{"compound": "polar orthorhombic (Pca21) Hf0.5Zr0.5O2 with Sr on 3.12% of the cation sites and compensating vacancies on 1.56% of the O sites", "system": "(001) film at +2% biaxial strain, one quasi-random Zr16Hf15SrO63 cell", "method": "DFT-PBEsol", "remark": "not checked against measurements", "mean static dielectric constant at fixed strain": 27.2, "out-of-plane static relative permittivity of the film, strain-clamped": 27.9, "one third of the trace of the optical dielectric tensor": 5.26, "static dielectric tensor component ε11 at fixed strain, with 1 along the long axis a": 23.1, "constant-strain static dielectric constant, b-axis component": 30.7, "low-frequency dielectric constant along [001], the polar axis, at constant strain": 27.9}
{"compound": "Ag atom occupying an W site in amorphous W2C", "system": "mean over sites", "method": "RPBE on r2SCAN geometries", "remark": "not checked against measurements; a learned potential made the glass", "ΔE_sub, reference: bulk Ag, bulk W [eV]": 1.74}
{"compound": "gaseous AuI", "system": "name: gold monoiodide", "method": "ωB97M-V without VV10//ωB97X-D3(BJ)", "dipole moment [D]": 3.43}
{"compound": "amorphous MoO3 slab with a surface OH density of 4.1 per nm², modeling the native oxide on molybdenum", "system": "reaction Hacac → acac* + H* (by O-H scission; Hacac = acetylacetone (enol)), 1.46 nm² cell, gas at 10 Pa", "method": "transition-state theory on rev-vdW-DF2//r2SCAN+rVV10", "remark": "this method missed its lab check on sticking probabilities; a structure isn't fully relaxed; one patch of a glass that a learned potential made; with estimated vibrations", "log k (base 10, k in s⁻¹) for the surface reaction from the adsorbed state at 250 °C": 9.6}
{"compound": "Co on Mo's site in free-standing monolayer 2H-MoTe2", "method": "r2SCAN+rVV10", "remark": "a lower bound, as the guest's own compounds aren't counted; not checked against measurements", "formation energy of the neutral defect (Mo-rich, Co from hcp Co) [eV]": 2.11, "formation energy of the neutral defect (Te-rich, Co from hcp Co) [eV]": 1.44}
{"compound": "amorphous ternary oxide containing gallium and zinc in a mole ratio of 1 to 2", "system": "Zn atom (bonded to 4 O; 2.53 Å from the defect) at an O vacancy holding two H (charge +2; as one H on metal and a hydroxyl; the missing O was bonded to 2 Ga and 1 Zn; nearest metals Ga at 1.8 Å, Ga at 1.9 Å, Zn at 2.3 Å, Zn at 2.7 Å and Zn at 3.6 Å)", "method": "DFT-r2SCAN", "remark": "such values missed their lab check; a learned potential made the glass", "electric quadrupole interaction constant C_Q(⁶⁷Zn) [MHz]": 20.0, "asymmetry parameter η of the electric field gradient tensor": 0.86}
{"compound": "gas-phase dissociative electron attachment e⁻ + GaMe3(C2H4) → GaMe2(C2H4)⁻ + CH3", "method": "r2SCAN-D4//ωB97X-D3(BJ)", "remark": "not checked against measurements", "thermodynamic energy threshold E_thr at 0 K [eV]": 1.45}
{"compound": "Mg/Hf co-substituted wurtzite GaN with cation-site fractions of 8.33% Mg and 8.33% Hf", "system": "(0001) film at +2% biaxial strain, one quasi-random Ga40Mg4Hf4N48 cell", "method": "DFT (LDA)", "remark": "the same calculation in r2SCAN+rVV10 missed its lab check", "high-frequency dielectric constant perpendicular to the c axis": 5.98, "high-frequency dielectric constant parallel to the c axis": 6.10}
{"compound": "clean Si(100)-p(2×2) with buckled dimers", "system": "Co atom (bonded to 3 C and N, and to Si of the surface) of intact adsorbed Co(CO)3(NO), coverage 0.85 per nm²", "method": "r2SCAN on r2SCAN+rVV10 geometries", "ground-state Bader charge of Co [e]": 0.58, "q_Bader(Co) with the core hole (hole charge included) [e]": 0.42, "core-hole-induced increase in the adsorbate's Bader electron count (overestimates CT)": 0.60}
{"compound": "hydrolytic cleavage of the silicon–oxygen bond of the SiO2 model compound SiF3-OSiH3 by H3O⁺ in aqueous acid", "system": "3 further explicit waters, etchant at 1 mol/L, associative path", "method": "LC-ωPBE-D3(BJ)/SMD//B3LYP-D4", "remark": "this method missed its lab check; the change with temperature is unreliable; probably too high, as the hydronium must stay beside the bond", "per-bond log10 TST rate (rate in s⁻¹) for 1 M etchant at T = 80 °C": 0.9, "per-bond log10 TST rate (rate in s⁻¹) for 1 M etchant at T = 160 °C": 1.3}
{"compound": "gas-phase reaction NbF4(NMe2) → NbF4 + NMe2", "method": "a collision-limit estimate on ωB97M-V//PBE0-D3(BJ)", "remark": "not checked against measurements", "log10 of an upper bound on the high-pressure rate constant in s⁻¹ at 200 °C": -12.6, "log10 of an upper bound on the high-pressure rate constant in s⁻¹ at 300 °C": -7.1, "log10 of an upper bound on the high-pressure rate constant in s⁻¹ at 400 °C": -3.2}
{"compound": "bare Rh(111) surface", "system": "surface Rh atom (bonded to 9 Rh, and to N of the adsorbate; 0.2 Å above the adsorbate-free surface's top heavy atom) beside intact adsorbed SiMe3(NMe2), coverage 1.01 per nm²", "method": "r2SCAN+rVV10", "smallest bonded Rh–Rh distance [Å]": 2.70, "longest Rh-Rh bond distance [Å]": 2.80, "Rh(surface)-N(adsorbate) bond distance [Å]": 2.25}
{"compound": "cubic BAs", "system": "Ru at the B position, charge +1", "method": "r2SCAN + T-matrix", "remark": "not checked against measurements", "ν_res for phonon scattering [THz]": 3.1}
{"compound": "a-Al2O3 (7.2 F/nm²)", "system": "C atom (bonded to 3 H and Ga; one of 2 alike) of intact adsorbed GaMe3, coverage 0.90 per nm²", "method": "HSE06 ΔSCF on r2SCAN+rVV10 geometries", "remark": "not checked against measurements; one small patch, and a learned potential made the glass; the surface is metastable, as it has a lower form; at best metastable, as a reacted form is lower; a bond of the surface opens", "C 1s CLS (ref.: C bonded to 3 H and Ga in GaMe3 gas) [eV]": 0.38}
{"compound": "amorphous In-Ga-Zn oxide (In:Ga:Zn = 1:1:2)", "system": "O atom (bonded to 2 In and 1 Zn; 3.09 Å from the defect) at an O vacancy holding one H (charge +1; as H on metal; the missing O was bonded to 2 In and 2 Zn; nearest metals Zn at 1.9 Å, In at 2.1 Å, In at 2.5 Å, Zn at 3.0 Å and Ga at 3.4 Å)", "method": "HSE06 on r2SCAN geometries", "remark": "such values missed their lab check; a learned potential made the glass", "C_Q(¹⁷O) [MHz]": 5.73}
{"compound": "perovskite (SrTiO3)_8 containing 4 substitutional Ba at Sr positions", "system": "one quasi-random cell, (001) film clamped to the lattice of SrVO3, space group P42mc, pseudocubic axes a ≤ b", "method": "DFT-PBEsol", "remark": "the same calculation in PBEsol on the r2SCAN+rVV10 structure missed its lab check; for one orientation of the dopants", "aa component of the electronic dielectric tensor": 5.98, "ε∞ along b": 5.98, "high-frequency dielectric constant along c": 5.06}